Within r2SCAN+rVV10, LiBiCdCl$_{6}$ in R3, no. 146 is found to have a net spin moment of 0.00 μB per atom. Li$_{2}$ZrN$_{2}$ in P$\bar{3}$m1, no. 164 was studied in r2SCAN meta-GGA, where its net spin moment equals 0.00 μB per atom. Ca$_{2}$Ru$_{2}$Al in Immm, no. 71 was studied in r2SCAN meta-GGA, where its net spin moment equals 0.00 μB per atom. Within r2SCAN meta-GGA, Sr$_{5}$Ni$_{3}$Ga$_{2}$O$_{14}$ in C2, no. 5 is found to have a net spin moment of 0.00 μB per atom.